First-principles data

Formula & System & Functional & Remark & Result \\
\hline
otherwise clean (10$\bar{1}$0)-oriented AlN surface & reaction C2H5* + H* → C2H6(g) (recombinative desorption) at two bonded surface atoms (Al-C2H5 and N-H), 1.23 nm² supercell & HSE06-D3(BJ)//r²SCAN+rVV10 & r2SCAN+rVV10 missed its lab check on barriers & activation energy 1.93 eV; backward barrier from the adsorbed products 0.77 eV \\
H-passivated Si(100)-2×1 with each dimer atom bonded to one H & reaction SiH2I2 → SiH2I* + I* (opening one of the surface's Si-Si bonds), surface cell area 1.18 nm² & rev-vdW-DF2//r²SCAN+rVV10 & r2SCAN+rVV10 missed its lab check on barriers & activation barrier from the adsorbed state 1.74 eV; ΔE$_{TS}$ (vs. separated reactants) 1.35 eV \\
α-cristobalite SiO$_{2}$(101) with single silanols (one OH per surface Si) at 4.9 per nm² & reaction O-SiMe2(NMe2)* → O-SiHMe2* + MeN=CH2 (β-hydride elimination; following O-H* + SiMe2(NMe2)2 → O-SiMe2(NMe2)* + HNMe2; the grafted Si is bonded to one O of the surface), 1.63 nm² supercell & ωB97M-V//r²SCAN+rVV10 & not checked against measurements & activation energy 3.72 eV; backward barrier from the adsorbed products 1.64 eV \\
amorphous HfO$_{2}$ with 6.7 OH per 100 Å² of surface & reaction BuCCH → C6H9* + H* (by C-H scission; BuCCH = 1-hexyne), surface cell area 1.19 nm² & HSE06-D3(BJ)//r²SCAN+rVV10 & r2SCAN+rVV10 missed its lab check on barriers; one patch of a glass that a learned potential made & activation barrier from the adsorbed state 1.08 eV; ΔE$_{TS}$ (vs. separated reactants) -0.06 eV \\